CaNaO4V in Cmcm, no. 63, tungsten replacing vanadium (W(V)), 1/4 substitution
functional: hybrid DFT (HSE06)
substitutional energy: 3.33 eV

Hf2WSi2 in P4/mbm, (100) surface, 13.2 Å film
functional: optPBE-vdW
DOS near E_F (about ±0.2 eV): 0.645 states/eV per atom